At the r2SCAN meta-GGA level, orthorhombic SrCuNpS₃ (Cmcm) shows a Np-projected spin moment magnitude from a calculation with spin-orbit coupling of 3.47 μB and a total m_s (with SOC) of 3.87 μB per formula unit. According to r2SCAN meta-GGA, BiGa2S4 (P4/nnc) has a linear pressure coefficient of E_g of -13.6 meV/GPa, a computed dE_g/d ln V of 0.32 eV, a computed logarithmic volume derivative of the minimum direct bandgap of 0.31 eV and a bulk modulus B of 23.2 GPa. At the r2SCAN meta-GGA level, La8Zn2Si (C2/m) shows a nearest-neighbour bond length d(La–Zn) of 3.06 Å and a nearest-neighbour bond length d(La–Si) of 3.13 Å. According to r2SCAN meta-GGA, monoclinic SrP₂O₆ (P2₁) has a P 3p orbital occupancy per atom of 1.1, a phosphorus 3p band centre (filled states only, valence band top at zero) of -5.29 eV, an O 2p orbital occupancy per atom of 5.0 and an oxygen 2p band centre (filled states only, valence band top at zero) of -2.39 eV. According to r2SCAN meta-GGA, YSc4S5 (Immm) has a nearest-neighbour bond length d(Sc–S) of 2.59 Å and a nearest-neighbour bond length d(Y–S) of 2.65 Å. According to r²SCAN+U, monoclinic CeCd₂MnO₆ (P2₁/c) has a Ce 5d orbital occupancy per atom of 1.6, a cerium 5d band centre (filled states only, valence band top at zero) of -3.17 eV, a Ce 4f orbital occupancy per atom of 0.9, a cerium 4f band centre (filled states only, valence band top at zero) of -1.36 eV, a Cd 4d orbital occupancy per atom of 9.9 and a cadmium 4d band centre (filled states only, valence band top at zero) of -6.65 eV. According to r²SCAN+rVV10, CaLaCuTeS2 (Cmcm) has a CBM effective mass of 0.83 m_e. At the r2SCAN meta-GGA level, tetragonal MgIn₁₂Sn₃ (P4/mmm) shows a spectral width of the indefinite-permittivity range of 0.00 eV and an absorptive part ε_2 of the interband dielectric function averaged from 800 to 2500 nm of 78.